First-principles data

1. B2 AgZn: LDA+SOC calculated band gap Eg 0.00 eV; vs experiment: AgZn (phase not stated): band gap 0 eV (metallic, no gap)
2. C₅H₁₂S₄ (I4̄): rVV10 calculated band gap Eg 4.00 eV
3. CaZn₂O₃ (P3m1), pressure: 12 GPa: HSE06@PBE calculated band gap Eg 3.14 eV
4. AuGa₂ (Fm3̄m): DFT (PBEsol) calculated band gap Eg 0.00 eV; vs experiment: band gap 0 eV (CaF2 type, a metal, no gap)
5. C₁₆H₁₁N₃ (P1̄), pressure: 3 GPa: DFT (r2SCAN) calculated band gap Eg 1.74 eV
6. Ta3Sn (Pm-3n), at 4 GPa: hybrid DFT (HSE06) calculated band gap Eg 0.00 eV; vs experiment: Ta3Sn (A15, Pm-3n) at ambient pressure: band gap 0 eV (a metal, no gap)
7. AuCu₂GaTe₄ (Pmm2): DFT (PBEsol) calculated band gap Eg 0.00 eV
8. FeS₆F₂ (P1̄), ferromagnetic (001) sheets with alternating magnetization: hybrid DFT (HSE06) calculated band gap Eg 2.59 eV
9. Ta₂NbC₃ (Cmmm): DFT (r2SCAN) calculated band gap Eg 0.00 eV
10. Mn₄Pt₂CuAg (C222): hybrid DFT (HSE06) calculated band gap Eg 0.00 eV
11. SrLiAs (P63/mmc): r²SCAN0 calculated band gap Eg 2.82 eV
12. ordered Cd₀.₅Mg₀.₅Se (Pmmn): hybrid DFT (HSE06) calculated band gap Eg 1.10 eV
13. Ge3SeTe2 (P3m1): DFT (r2SCAN) calculated band gap Eg 0.57 eV
14. Pb₆SSe₄Te (P3m1), ε_biax = +1.2% in the (0001) plane: DFT (r2SCAN) calculated band gap Eg 0.63 eV
15. Hg₄Ag (I4/m): WC calculated band gap Eg 0.00 eV
16. BeCdSnO₄ (I4̄): r²SCAN+D3(BJ) calculated band gap Eg 2.16 eV
17. FeTi₂S₄ (Fd3̄m), pressure: 2 GPa: optB88-vdW calculated band gap Eg 0.00 eV
18. SnTeS₄ (P1̄), ε_biax = -0.5% in the (100) plane: revM11 calculated band gap Eg 5.96 eV
19. InGa2TeSe2 (P3m1), at 1.5 GPa: rev-vdW-DF2 (remark: doubtful: the gap is so narrow that the bands may be crossed or inverted) calculated band gap Eg 0.08 eV
20. LaBiO₄ (C2/c), uniaxial strain ∥ [010]: -0.5%: DFT (r2SCAN) calculated band gap Eg 1.37 eV
21. RhCoHgAl (F-43m), on the lattice of RhCoZnAl: hybrid DFT (HSE06) calculated band gap Eg 0.00 eV
22. alpha-Li₃N, biaxially strained by +2.4% in the (0001) plane, cell otherwise fixed: GW (G0W0@PBE) calculated band gap Eg 1.66 eV; vs experiment: unstrained Li3N (P6/mmm): band gap 2.2 eV (300 K)
23. ordered PbI₁.₅Br₀.₅ (P3̄m1), using the Ba₂I₃Br cell parameters: DFT (PBEsol) calculated band gap Eg 1.00 eV
24. Ta₂Ni₃ (P4/nmm), ε_biax = +1% in the (001) plane: OFR2 calculated band gap Eg 0.00 eV